DFT results

rhombohedral Be$_{2}$MgS$_{5}$Zn$_{2}$ (R3m), R3m-ordered, unlike-pair fraction 10% by CHGNet 0.3.0 (machine-learned potential) => volume 18 Å³ per atom
cubic InO$_{6}$Sn$_{2}$Ta (Fm$\bar{3}$m) by r2SCAN meta-GGA => theoretical band gap 2.3 eV
rhombohedral I$_{2}$La$_{2}$Pb (R$\bar{3}$m), (001) in-plane biaxial strain of -0.5% by HSE06+D3 => theoretical band gap 0.6 eV
hexagonal Co$_{3}$FeNi$_{3}$ (P6$_{3}$/m), (0001) in-plane biaxial strain of -1.2% by DFT (PBEsol) => lattice constant a 6.435 Å, lattice constant c 4.013 Å, density 9.434 g/cm³, mean distance to the nearest neighbour 2.412 Å, shortest distance from Co to its first shell of neighbours 2.396 Å, longest distance from Co to its first shell of neighbours 2.456 Å
orthorhombic Al$_{5}$CoNiTa (Pmm2), in the TaNbNiAl$_{5}$ lattice by HSE06 hybrid DFT => bulk modulus 94 GPa
orthorhombic chlorogermane (GeH$_{3}$Cl) (Cmc2$_{1}$), under an applied pressure of 3 GPa by rev-vdW-DF2 (remark: doubtful) => hole mass (harmonic mean over directions) 1.009 m_e
monoclinic Mo$_{3}$S$_{4}$Se$_{2}$ (Cm) by HSE06+D3 => theoretical band gap 1.5 eV
CrC (Fm-3m), -1% biaxial strain in the (001) plane by r2SCAN meta-GGA (remark: doubtful) => lowest optical phonon at the zone centre (negative if imaginary) 411.5 cm⁻¹